First-principles data

a SrZnAsF(100) slab in P4/nmm (film thickness 4.1 Å) was studied in vdW-DF-C09 (remark: doubtful: it includes the strain energy of another functional's geometry), where its specific surface energy equals 0.90 J/m².

A neutral Cu vacancy in NbPtCu in P-6m2 (36-atom cell) was studied in r2SCAN meta-GGA, where its mean outward NN displacement Δr around the defect equals -0.015 Å and its displacement d_max of the most displaced host atom equals 0.143 Å.

Within r2SCAN+D3(BJ), an AlSiP3(001) slab in Pnma (film thickness 9.1 Å) is found to have an ionization potential of 5.36 eV.

Within r2SCAN+rVV10, a Rh3Sn4(100) slab in C2/m (film thickness 18.8 Å) is found to have a DOS within ~0.2 eV of E_F of 0.443 states/eV per atom.

Within WC, Se substituting for Ni in wolframite-type NiMoO4 in P2/c (1 in 4) (remark: not the ground state) is found to have a cell spin magnetic moment of 4 μB and a largest single-site spin moment (m_max) of 1.365 μB.

Y(Sc) (next to 12 Al, 1 Hf and 3 Sc) in Sc3HfAl8 in R3m (1 of 12 replaced) was studied in HSE06 hybrid DFT, where its DOS within ~0.4 eV of E_F equals 0.367 states/eV per atom.

Si(Ga) (site 3 of 8) in ordered GaSe0.625S0.375 in P3m1 (doped with 12.5% silicon) was studied in r2SCAN+D3(BJ) (remark: doubtful), where its c equals 31.56 Å.

a MnAu4Ag(110) slab in P4/mmm (film thickness 9.5 Å) was studied in r2SCAN meta-GGA (remark: not the ground state), where its vacuum work function equals 4.78 eV.

Within DFT-LDA, Ni(Zn) in chalcopyrite zinc tin diarsenide (1 of 8 replaced) (remark: doubtful: it includes the strain energy of another functional's geometry) is found to have a ΔE_sub of 0.95 eV.

Within r2SCAN meta-GGA, Al5N2AsSb2 in Imm2 is found to have a volume per atom of 17.3 Å^3/atom.

ordered Al0.5Ga0.5SbO4 in Cm was studied in TASK, where its calculated E_g equals 3.39 eV.

TiHf2TaSe8 in P2/m was studied in r2SCAN+D3(BJ), where its Hf–neighbour distance averaged over the 6 closest atoms equals 2.643 Å.

A neutral Hf vacancy in HfTaC2 in R-3m (28-atom cell, from the pure elements) was studied in rev-vdW-DF2 (remark: doubtful: it includes the strain energy of another functional's geometry), where its defect formation energy equals 6.64 eV.

ordered In0.5Al0.5As0.5Sb0.5 in Cm was studied in HSE06 hybrid DFT, where its calculated largest gap near E_F equals 0.719 eV and its calculated HOMO-LUMO energy gap ΔE_HL equals 0.719 eV.

Se(Pb)× (site 5 of 5) in ordered PbSe0.75Te0.25 in C2/m (32-atom simulation cell, with respect to the elemental phases) was studied in GGA-PBEsol, where its defect formation energy equals 1.64 eV.

Within GGA-PBEsol, N(O) in gadolinium nickelate in R-3c (doped with 8.33% nitrogen) is found to have a DOS within ~0.4 eV of E_F of 0.420 states/eV per atom, a spin polarization near the Fermi level of 6.01 %, a cell spin magnetic moment of 27.86 μB and a largest single-site spin moment (m_max) of 6.858 μB.